Simulation summary

Cu2ZnZr(110) slab in Fm-3m, film thickness 6.5 Å / WC / density of states N(E) averaged over approximately EF ± 0.2 eV 0.730 states/eV per atom
Mo3S5Te3Zr in P3m1, substitutional arsenic impurity at the sulfur site (As(S)) (site 4 of 5), site fraction 1/20 / DFT (LDA) / density of states N(E) averaged over approximately EF ± 0.4 eV 0.287 states/eV per atom / largest atomic spin magnetic moment 0.000 μ_B